DFT results

r²SCAN gives Y4TeSe2S [P2/m] an electric field gradient Vzz at Te of 3.76 ×10²¹ V/m², an asymmetry parameter of the electric field gradient at Te of 0.10, an electric field gradient Vzz at S of -0.68 ×10²¹ V/m², an asymmetry parameter of the electric field gradient at S of 0.36, a magnitude of CQ(S) of 1.13 MHz and a S NQR frequency ν_NQR (highest line) of 0.579 MHz.
r2SCAN+U predicts that MnIn3O6 [R-3] has a 2p orbital population per O atom (occupied states) of 5.0 and a centroid of the occupied O 2p PDOS (E_VBM = 0) of -3.89 eV.